First-principles data

amorphous SiO2 with 4.1 OH/nm², reaction O-H* + MoF6 → O-MoF5* + HF at a full inhibitor layer of (dimethylamino)trimethylsilane (bound by SiMe3(NMe2) + H* → SiC3H9* + C2H7N; 2.8 per nm²), less one molecule per cell,, 1.45 nm² periodic slab, gas held at 10 Pa; transition-state theory on r2SCAN+rVV10 (remark: not checked against measurements; one patch of a glass that a learned potential made; the slab has a lower form; with estimated vibrations); Arrhenius activation energy at 400 °C, relative to the adsorbed state 0.83 eV; log₁₀ of the Arrhenius prefactor for the surface reaction starting from the adsorbed state, in s⁻¹, at 400 °C 11.2; lg(k/s⁻¹) for the reaction starting from the adsorbed state, 400 °C 5.0; log10 of the backward rate constant (s⁻¹) at 400 °C 7.7; decadic logarithm of the reaction probability per incident molecule at 400 °C -8.3